ordered Ga0.2Al0.8P(010) surface [No. 44], top layer GaP, then AlP, from the bulk band edges
functional: r²SCAN
E_vac − E_CBM: 4.02 eV

K2B12F12 [C2/c], (011) surface, ending in F (out of B2F) over half a plane of F, F (out of 3 F), B, B, BF, F, 2 F (out of 3 F), half a plane of F, 2 B (out of B2F) and BF, from the bulk band edges
functional: r²SCAN
E_vac − E_CBM: 4.45 eV

Gd2WO6(010) surface [No. 19], top layer Gd, then O, from the bulk band edges
functional: r²SCAN
E_vac − E_CBM: 3.17 eV

SrMg2P2(10-12) surface [No. 164], top layer P, then Mg, from the bulk band edges
functional: HSE
E_vac − E_CBM: 2.69 eV

olivine Mg2SiO4(010) surface, top layer half a layer of Mg, then O, from the bulk band edges
functional: r²SCAN
E_vac − E_CBM: 1.35 eV

NaS2(112) surface [No. 122], top layer half a layer of Na, then Na and S, from the bulk band edges
functional: HSE
E_vac − E_CBM: 1.98 eV

ordered InAs0.5P0.5(001) surface [No. 115], top layer half a layer of In, then P, from the bulk band edges
functional: HSE
E_vac − E_CBM: 4.15 eV

Al5O6(BO3) [Cmc21], (010) surface, ending in Al over half a plane of O, B, half a plane of O and 2 Al, from the bulk band edges
functional: r²SCAN
E_vac − E_CBM: 2.73 eV

Sr4OCl6(11-20) surface [No. 186], top layer Cl (out of SrCl2), then SrCl (out of SrCl2) and Sr2OCl2, from the bulk band edges
functional: HSE
E_vac − E_CBM: 1.24 eV

wurtzite BP(10-10) surface [No. 186], top layer BP, then BP, from the bulk band edges
functional: r²SCAN
E_vac − E_CBM: 3.71 eV

Be2SnGeP4 [I-4], (001) surface, ending in half a plane of P over BeSn, from the bulk band edges
functional: HSE
E_vac − E_CBM: 3.13 eV

BaZn(CO3)F2(10-10) surface [No. 176], top layer half a layer of Ba, then O, from the bulk band edges
functional: r²SCAN
E_vac − E_CBM: 0.46 eV

CuInTeS(101) surface [No. 24], top layer Cu, then Te, from the bulk band edges
functional: r²SCAN+rVV10
E_vac − E_CBM: 4.65 eV

In2Te5(10-1) surface [No. 12], top layer half a layer of Te, then Te and Te, from the bulk band edges
functional: r²SCAN+rVV10
E_vac − E_CBM: 4.24 eV

Ca4Bi2O(001) surface [No. 139], top layer Ca, then Bi, from the bulk band edges
functional: r²SCAN+rVV10
E_vac − E_CBM: 2.77 eV

emplectite BiCuS2(100) surface, top layer S, then S and Bi2Cu2, from the bulk band edges
functional: r²SCAN+rVV10
E_vac − E_CBM: 3.46 eV

CaTiF6(110) surface [No. 225], top layer 2 F, then CaTiF2, from the bulk band edges
functional: r²SCAN
E_vac − E_CBM: 4.47 eV

AgGaSeS [Cc], (110) surface, ending in Ag over Se, from the bulk band edges
functional: HSE
E_vac − E_CBM: 4.25 eV

Sn2SiS4(110) surface [No. 14], top layer Sn, then S, from the bulk band edges
functional: r²SCAN+rVV10
E_vac − E_CBM: 3.37 eV

Na2MgCl4(010) surface [No. 55], top layer Cl, then Na, from the bulk band edges
functional: r²SCAN
E_vac − E_CBM: 1.44 eV

ZnMnSiO4 [Cmcm], (010) surface, ending in half a plane of O over Zn, from the bulk band edges
functional: r²SCAN+U
E_vac − E_CBM: 4.63 eV

MgSe2(101) surface [No. 58], top layer Se, then Mg, from the bulk band edges
functional: HSE
E_vac − E_CBM: 3.88 eV

ordered CuIn0.5Ga0.5TeSe(11-1) surface [No. 5], top layer Cu, then Te, from the bulk band edges
functional: HSE
E_vac − E_CBM: 4.28 eV

Pu(IO3)4(110) surface [No. 86], top layer O, then I2O2, from the bulk band edges
functional: r²SCAN+rVV10
E_vac − E_CBM: 6.25 eV

SnVO(PO4) [No. 2], (100) surface, top layer O, then Sn, from the bulk band edges
functional: r²SCAN+U
E_vac − E_CBM: 3.64 eV

C6H4AgN5 [P-1], (011) surface, ending in H over CH, CH, C and CN, from the bulk band edges
functional: r²SCAN+rVV10
E_vac − E_CBM: 2.52 eV

MgH2Se2O8 [P21/c], (011) surface, ending in O (out of HO) over half a plane of O, Se, H, H (out of HO) and 2 O, from the bulk band edges
functional: HSE
E_vac − E_CBM: 4.18 eV

gamma-In2Se3(10-10) surface, top layer Se, then In2Se3, from the bulk band edges
functional: HSE
E_vac − E_CBM: 4.36 eV
measured: In2Se3 (α): electron affinity 3.6 eV (nanostructure, 57 nm thick nanosheet)

Ba3B2N4(102) surface [No. 19], top layer half a layer of N, then half a layer of Ba, half a layer of N and N, from the bulk band edges
functional: r²SCAN
E_vac − E_CBM: 0.67 eV

Zn2TeSe [I-42d], (102) surface, ending in Zn over Zn2Te2Se2, from the bulk band edges
functional: r²SCAN+rVV10
E_vac − E_CBM: 3.84 eV

Cu2Fe2Ge4O13 [P21/m], (001) surface, ending in 2 O over Ge, from the bulk band edges
functional: HSE
E_vac − E_CBM: 5.83 eV

AgZnGaS3(010) surface [No. 8], top layer AgZnGaS3, then AgZnGaS3, from the bulk band edges
functional: r²SCAN
E_vac − E_CBM: 4.37 eV